Relaxed structures from a DFT study of H2O adsorbed on Rh(111) precovered with 11.9 F per nm²

They can include metastable forms and reference structures, such as a clean host or a free molecule. Learned potentials proposed many of the starting structures, and made any amorphous part.

A slab (F12H2ORh64), relaxed in rev-vdW-DF2 with the first 32 atoms held:
79
Lattice="10.7803 0 0 -5.3901 9.336 0 0 0 22.5" pbc="T T F"
Rh 0 1.556 6
Rh 2.695 1.556 6
Rh 5.39 1.556 6
Rh 8.085 1.556 6
Rh -1.347 3.89 6
Rh 1.347 3.89 6
Rh 4.043 3.89 6
Rh 6.738 3.89 6
Rh -2.695 6.224 6
Rh 0 6.224 6
Rh 2.695 6.224 6
Rh 5.39 6.224 6
Rh -4.043 8.558 6
Rh -1.348 8.558 6
Rh 1.348 8.558 6
Rh 4.043 8.558 6
Rh 1.347 0.778 8.2
Rh 4.043 0.778 8.2
Rh 6.738 0.778 8.2
Rh 9.433 0.778 8.2
Rh 0 3.112 8.2
Rh 2.695 3.112 8.2
Rh 5.39 3.112 8.2
Rh 8.085 3.112 8.2
Rh -1.347 5.446 8.2
Rh 1.347 5.446 8.2
Rh 4.043 5.446 8.2
Rh 6.738 5.446 8.2
Rh -2.695 7.78 8.2
Rh 0 7.78 8.2
Rh 2.695 7.78 8.2
Rh 5.39 7.78 8.2
Rh 9.428 2.334 10.342
Rh -0.005 0.012 10.355
Rh 2.702 0.003 10.393
Rh 8.089 0.006 10.417
Rh 1.328 2.324 10.366
Rh 4.024 2.319 10.4
Rh 6.743 2.321 10.402
Rh -2.688 4.661 10.407
Rh -0.005 4.662 10.419
Rh 2.68 4.654 10.404
Rh 5.386 4.668 10.414
Rh -4.029 7.024 10.378
Rh -1.339 6.998 10.391
Rh 1.337 7.002 10.398
Rh 4.025 7.021 10.375
Rh 0.007 9.329 10.394
Rh 2.705 1.507 12.538
Rh 5.384 1.539 12.535
Rh 8.048 1.539 12.543
Rh -0.011 1.555 12.497
Rh -1.354 3.935 12.544
Rh 1.352 3.923 12.535
Rh -2.694 6.239 12.528
Rh 2.689 6.221 12.528
Rh 5.4 6.246 12.497
Rh 4.029 8.511 12.541
Rh -4.002 8.551 12.516
Rh 1.351 8.552 12.545
Rh 4.08 3.922 12.558
Rh 6.693 3.942 12.556
Rh -0.002 6.239 12.556
Rh -1.33 8.552 12.562
F 1.652 0.54 14.148
F 9.405 0.756 14.068
F 7.997 3.139 14.069
F 2.751 3.152 14.06
F 0.004 3.324 14.097
F 5.2 7.547 14.116
F 5.386 4.301 14.188
F 2.789 6.077 14.417
F -2.876 6.201 14.427
F 1.5 8.635 14.447
F 5.26 1.528 14.477
F -0.074 6.244 14.496
O -1.274 8.535 14.633
H -0.791 7.692 14.887
H -0.72 9.325 14.897

A slab (F12H2ORh64), relaxed in rev-vdW-DF2 with the first 32 atoms held:
79
Lattice="10.7803 0 0 -5.3901 9.336 0 0 0 22.5" pbc="T T F"
Rh 0 1.556 6
Rh 2.695 1.556 6
Rh 5.39 1.556 6
Rh 8.085 1.556 6
Rh -1.347 3.89 6
Rh 1.347 3.89 6
Rh 4.043 3.89 6
Rh 6.738 3.89 6
Rh -2.695 6.224 6
Rh 0 6.224 6
Rh 2.695 6.224 6
Rh 5.39 6.224 6
Rh -4.043 8.558 6
Rh -1.348 8.558 6
Rh 1.348 8.558 6
Rh 4.043 8.558 6
Rh 1.347 0.778 8.2
Rh 4.043 0.778 8.2
Rh 6.738 0.778 8.2
Rh 9.433 0.778 8.2
Rh 0 3.112 8.2
Rh 2.695 3.112 8.2
Rh 5.39 3.112 8.2
Rh 8.085 3.112 8.2
Rh -1.347 5.446 8.2
Rh 1.347 5.446 8.2
Rh 4.043 5.446 8.2
Rh 6.738 5.446 8.2
Rh -2.695 7.78 8.2
Rh 0 7.78 8.2
Rh 2.695 7.78 8.2
Rh 5.39 7.78 8.2
Rh 9.426 2.332 10.347
Rh 5.372 0.009 10.39
Rh 8.081 0.006 10.351
Rh 10.768 0.005 10.419
Rh 1.333 2.322 10.4
Rh 4.051 2.321 10.404
Rh 6.746 2.322 10.366
Rh -2.693 4.665 10.409
Rh -0.01 4.662 10.407
Rh 2.698 4.669 10.418
Rh 5.404 4.654 10.402
Rh -4.034 7.011 10.392
Rh -1.352 7.008 10.389
Rh 1.334 7.022 10.382
Rh 4.059 7.019 10.375
Rh -2.705 9.333 10.4
Rh 0.021 1.544 12.534
Rh 2.691 1.545 12.53
Rh 8.083 1.55 12.494
Rh -1.355 3.932 12.542
Rh 6.744 3.922 12.525
Rh 0.001 6.234 12.528
Rh 5.41 6.219 12.53
Rh 2.696 6.254 12.502
Rh -4.049 8.561 12.543
Rh 1.31 8.55 12.507
Rh 5.367 1.505 12.559
Rh 1.39 3.95 12.563
Rh 4.014 3.929 12.558
Rh -2.696 6.238 12.566
Rh -1.367 8.544 12.552
Rh 4.054 8.505 12.552
F 6.473 0.51 14.137
F 9.425 0.782 14.066
F 0.079 3.149 14.059
F 5.313 3.109 14.064
F 8.069 3.418 14.123
F 2.993 7.486 14.148
F 2.719 4.349 14.183
F 2.689 1.642 14.419
F 0.13 6.146 14.429
F -4.234 8.626 14.443
F 5.469 6.055 14.474
F -1.379 8.483 14.492
O -2.727 6.287 14.636
H 7.089 6.348 14.896
H -2.259 7.14 14.889

A slab (F12H2ORh64), relaxed in rev-vdW-DF2 with the first 32 atoms held:
79
Lattice="10.7803 0 0 -5.3901 9.336 0 0 0 22.5" pbc="T T F"
Rh 0 1.556 6
Rh 2.695 1.556 6
Rh 5.39 1.556 6
Rh 8.085 1.556 6
Rh -1.347 3.89 6
Rh 1.347 3.89 6
Rh 4.043 3.89 6
Rh 6.738 3.89 6
Rh -2.695 6.224 6
Rh 0 6.224 6
Rh 2.695 6.224 6
Rh 5.39 6.224 6
Rh -4.043 8.558 6
Rh -1.348 8.558 6
Rh 1.348 8.558 6
Rh 4.043 8.558 6
Rh 1.347 0.778 8.2
Rh 4.043 0.778 8.2
Rh 6.738 0.778 8.2
Rh 9.433 0.778 8.2
Rh 0 3.112 8.2
Rh 2.695 3.112 8.2
Rh 5.39 3.112 8.2
Rh 8.085 3.112 8.2
Rh -1.347 5.446 8.2
Rh 1.347 5.446 8.2
Rh 4.043 5.446 8.2
Rh 6.738 5.446 8.2
Rh -2.695 7.78 8.2
Rh 0 7.78 8.2
Rh 2.695 7.78 8.2
Rh 5.39 7.78 8.2
Rh 6.733 2.333 10.343
Rh 0.011 0.008 10.388
Rh 5.393 0.006 10.419
Rh 8.079 0.007 10.351
Rh 1.33 2.321 10.406
Rh 4.049 2.323 10.401
Rh 9.413 2.322 10.368
Rh -0.017 4.652 10.402
Rh 2.689 4.67 10.417
Rh 5.398 4.663 10.407
Rh 8.077 4.664 10.412
Rh -4.042 7.009 10.39
Rh -1.359 7.01 10.389
Rh 1.329 7.02 10.378
Rh 4.053 7.021 10.382
Rh -2.692 9.334 10.4
Rh 2.692 1.544 12.532
Rh 5.358 1.539 12.541
Rh 8.074 1.551 12.49
Rh -1.354 3.917 12.524
Rh 6.742 3.935 12.546
Rh -0.02 6.22 12.53
Rh 5.389 6.237 12.529
Rh 2.695 6.254 12.507
Rh -4.029 8.546 12.549
Rh -1.349 8.556 12.545
Rh 4.076 8.552 12.506
Rh 0.008 1.504 12.553
Rh 1.376 3.93 12.56
Rh 3.998 3.95 12.557
Rh -2.695 6.237 12.563
Rh 1.333 8.505 12.552
F 9.692 0.508 14.14
F 6.731 0.779 14.067
F 0.067 3.122 14.062
F 5.306 3.143 14.059
F 8.1 3.422 14.124
F 2.369 7.481 14.15
F 2.675 4.353 14.182
F 2.672 1.644 14.421
F 5.237 6.144 14.429
F -1.185 8.626 14.447
F -0.101 6.058 14.472
F -4.035 8.482 14.49
O -2.687 6.287 14.632
H -1.723 6.35 14.895
H -3.16 7.138 14.884

A slab (F12H2ORh64), relaxed in rev-vdW-DF2 with the first 32 atoms held:
79
Lattice="10.7803 0 0 -5.3901 9.336 0 0 0 22.5" pbc="T T F"
Rh 0 1.556 6
Rh 2.695 1.556 6
Rh 5.39 1.556 6
Rh 8.085 1.556 6
Rh -1.347 3.89 6
Rh 1.347 3.89 6
Rh 4.043 3.89 6
Rh 6.738 3.89 6
Rh -2.695 6.224 6
Rh 0 6.224 6
Rh 2.695 6.224 6
Rh 5.39 6.224 6
Rh -4.043 8.558 6
Rh -1.348 8.558 6
Rh 1.348 8.558 6
Rh 4.043 8.558 6
Rh 1.347 0.778 8.2
Rh 4.043 0.778 8.2
Rh 6.738 0.778 8.2
Rh 9.433 0.778 8.2
Rh 0 3.112 8.2
Rh 2.695 3.112 8.2
Rh 5.39 3.112 8.2
Rh 8.085 3.112 8.2
Rh -1.347 5.446 8.2
Rh 1.347 5.446 8.2
Rh 4.043 5.446 8.2
Rh 6.738 5.446 8.2
Rh -2.695 7.78 8.2
Rh 0 7.78 8.2
Rh 2.695 7.78 8.2
Rh 5.39 7.78 8.2
Rh 5.388 0.006 10.335
Rh 5.386 4.672 10.339
Rh 2.703 0.007 10.4
Rh 8.077 0.007 10.406
Rh 1.356 2.336 10.405
Rh 4.052 2.334 10.354
Rh 6.723 2.333 10.355
Rh 9.421 2.335 10.403
Rh -0.003 4.648 10.434
Rh 2.71 4.66 10.372
Rh 8.064 4.657 10.369
Rh -1.359 6.996 10.43
Rh 1.36 7 10.431
Rh 4.048 6.996 10.419
Rh 6.73 6.993 10.417
Rh 5.391 9.329 10.393
Rh 2.661 1.558 12.528
Rh 5.388 1.56 12.477
Rh 8.119 1.561 12.527
Rh 4.062 3.893 12.488
Rh 6.715 3.892 12.485
Rh 0.003 6.211 12.493
Rh -4.037 8.573 12.547
Rh -1.375 8.56 12.533
Rh 1.377 8.563 12.538
Rh 4.044 8.579 12.55
Rh 0.002 1.524 12.567
Rh -1.345 3.836 12.562
Rh 1.343 3.833 12.559
Rh -2.729 6.253 12.554
Rh 2.734 6.257 12.557
Rh 5.392 6.282 12.589
F 3.963 0.728 14.08
F 6.828 0.732 14.082
F 5.399 3.394 14.102
F -1.37 5.411 14.076
F 1.384 5.412 14.074
F 0.011 7.787 14.074
F 2.276 2.863 14.183
F 8.506 2.865 14.184
F 4.019 5.923 14.171
F 6.778 5.933 14.173
F -3.855 8.71 14.495
F 3.855 8.706 14.499
O -0.003 1.414 14.666
H 0.772 0.814 14.876
H 10.005 0.808 14.873
